Calculated properties

Compound; Symmetry; System; Functional; Remark; Result
CuY2Ca; P4/mmm; -; DFT-HSE06; -; DOS within ~0.4 eV of EF 0.753 states/eV per atom
IrSr2; -; (110) film, ≈8-Å-thick layer; DFT-r2SCAN; -; DOS within ~0.2 eV of EF 0.778 states/eV per atom
(100) AlCu4WTi2 surface; P21/m; film 11.6 angstroms in thickness; DFT-PBEsol; -; work function Φ 3.45 eV
CrKSeTe; R3m; Va_K (q = 0), supercell size: 28 atoms; PBEsol+DMFT; -; "maximum dynamically screened moment of a d shell in the paramagnetic state 3.392 μ_B; max. d-shell μ_inst 3.586 μ_B"
Sc4N2Se3; C2/m; O_N, substitution level 1/6; DFT-r2SCAN; -; substitution energy -2.81 eV
BeZnCuGaSe4; I-4; -; DFT-HSE06; -; me* 0.16 m0
(110) ordered In0.5Ga0.5Bi surface; I-42d; film 9.2 angstroms in thickness; DFT-r2SCAN; -; calculated VBM–CBM gap 0.39 eV
Ti3Hf4CN6; R3m; S_N (site 2 of 6), dopant: S, 16.7%; DFT-HSE06; -; DOS within ~0.4 eV of EF 0.310 states/eV per atom
Y2TaPd9; P4/mmm; neutral Y-on-Pd antisite (site 4 of 4), 24-atom cell, from the pure elements; MACE-MPA-0 (machine-learned potential); -; defect formation enthalpy ΔHf 1.51 eV
RuRh2; I4/mmm; (001) surface, 22.7 Å film; DFT (LDA); doubtful: it includes the strain energy of another functional's geometry; surface energy per unit area 2.86 J/m^2
ZrNiSi; Imm2; (100) surface, 7.8 Å film; DFT-PBEsol; -; DOS within ~0.2 eV of EF 0.777 states/eV per atom
InTi4N2S; P-6m2; -; DFT-r2SCAN; -; "length of lattice vector a 3.133 angstrom; c lattice constant 12.47 angstrom"
Ba2LaTaO6; R-3; Cs substituting for Ba, 7.14% Cs; DFT-HSE06; doubtful: the cell isn't fully relaxed; "calculated largest spacing between adjacent energy levels near the Fermi level 5.045 eV; calculated HOMO-LUMO energy gap ΔEHL 0.000 eV; total spin moment per cell 1 μ_B; highest spin moment of any atom 0.070 μ_B"
CsNaC2; Pbcm; neutral C vacancy (5-fold site), 32-atom cell; r2SCAN+D3(BJ); doubtful: a label or description may not fit the structure that was computed; total spin moment per cell 2 μ_B
In4NP2As; P1; Fe_In (site 3 of 4), substitution level 1/16; SevenNet-l3i5 (machine-learned potential); -; substitution energy 0.98 eV
ordered InP0.8As0.2; R-3m; -; DFT (LDA); doubtful; DOS within ~0.2 eV of EF 0.479 states/eV per atom